Simulation summary

Formula  Space group  Case  Theory  Result
TaF3  C2/m  -  r²SCAN+rVV10  formation energy from the elements -2.87 eV atom⁻¹
cubic MgNi  #221  -  r2SCAN  highest magnetic moment on any atom 0.26 Bohr magnetons; saturation magnetisation μ_0M_s 0.08 T; Fermi-level spin polarization magnitude 42 %; energetic preference for ferromagnetism over the lowest-lying alternative ordering 5 meV per magnetic atom
orthorhombic Tl₂Sb₂O(PO₄)₂(110) slab  #18  -  r2SCAN  E_surf 0.26 J m⁻²
orthorhombic Ta₅W₂Mo₂B₂  #65  spin-orbit: if heavy  the Boltzmann equation for a metal (on r²SCAN's electron-phonon coupling, with PBEsol's spin-orbit correction)  intrinsic (phonon-limited) resistivity ρe-ph at room temperature (r²SCAN plus SOC correction, if any) 9.41 μΩ cm; ρel-ph (T = 300 K, lowest-resistivity direction) 6.91 μΩ cm; ratio of the largest to the smallest principal resistivity 3.50; electron λ_mfp (300 K, r2SCAN, any SOC correction applied) 14.9 nm; r2SCAN Drude scattering time τ of electrons at room temperature, including any SOC correction 18.4 fs; r2SCAN square-wire resistivity ρ (w = 8 nm, T = 300 K, any SOC correction included) 17.3 μΩ cm
orthorhombic CuPtO₂  #47  -  r²SCAN+U  theoretical density 10.10 g/cm3; signed distance to the hull of all other phases (positive above) 77 meV/atom; density of states at the Fermi level 0.28 per eV per atom
orthorhombic BaCu₂SnSe₄  #40  -  strained cells' stresses (r²SCAN+rVV10)  longitudinal (P-wave) modulus fed into AMSET 74 GPa
trigonal YSc₂Ni₃Sb₃  #156  temperature: 300  Boltzmann equation in PET-MAD, on a structure that the potential relaxed and DFT didn't  relative coherence contribution to the lattice thermal conductivity at room temperature (BTE, machine-learned potential) 1.61 %; four-phonon scattering fraction for heat-carrying phonons at room temperature (BTE, MLIP) 4.5 %; phonon mean free path at 50% cumulative lattice thermal conductivity at room temperature (BTE, machine-learning potential) 39.1 nm; BTE-calculated a-axis lattice thermal conductivity κL at room temperature using a machine learning potential (MLP) 7.81 W/mK; phononic thermal conductivity κph parallel to the crystallographic b axis at room temperature from the BTE with a machine learning potential (MLP) 7.81 W/mK; phonon thermal conductivity along the c axis at room temperature from the BTE with an ML potential 6.31 W/mK
monoclinic NiCo₂As₂O₈  #12  temperature: 300  Boltzmann equation in PET-OMat, on a structure that the potential relaxed and DFT didn't  relative coherence contribution to the lattice thermal conductivity at room temperature (BTE, machine-learned potential) 3.89 %; four-phonon scattering fraction for heat-carrying phonons at room temperature (BTE, MLIP) 3.8 %; phonon mean free path at 50% cumulative lattice thermal conductivity at room temperature (BTE, machine-learning potential) 38.4 nm; BTE-calculated a-axis lattice thermal conductivity κL at room temperature using a machine learning potential (MLP) 8.17 W/mK; phononic thermal conductivity κph parallel to the crystallographic b axis at room temperature from the BTE with a machine learning potential (MLP) 8.15 W/mK; phonon thermal conductivity along the c axis at room temperature from the BTE with an ML potential 8.85 W/mK
wurtsalt ZnZrN2  P3m1  -  r2SCAN  theoretical density 6.23 g/cm3; signed distance to the hull of all other phases (positive above) -57 meV/atom; E_coh per atom 5.30 eV atom⁻¹
Y3Al3O8(CO3)  P63/mcm  no spin  r2SCAN  formation energy from the elements -3.09 eV atom⁻¹
NiGeS  Pbca  -  r²SCAN+rVV10  formation energy from the elements -0.45 eV atom⁻¹
rhombohedral Ca₂Th₃P₄  #166  -  r2SCAN  formation energy from the elements -1.51 eV atom⁻¹
orthorhombic BaMgAs₂  #44  -  r2SCAN  magnetic moment 0.00 Bohr magnetons per atom
tetragonal Be₂TeSe  #115  -  r²SCAN+rVV10  shear modulus G 49 GPa; modulus of elasticity in tension 119 GPa
tetragonal Na₂BaO  #129  -  r2SCAN  theoretical density 2.82 g/cm3; signed distance to the hull of all other phases (positive above) 33 meV/atom; E_coh per atom 3.10 eV atom⁻¹; density of states at the Fermi level 0.26 per eV per atom
rhombohedral Zn₂SiS₂  #160  -  r²SCAN, from the elastic constants  longitudinal sound velocity vl (polycrystalline average) 5.99 km/s; S-wave velocity VS of the polycrystalline aggregate 3.31 km/s; Debye temperature θD calculated from elastic constants 402 K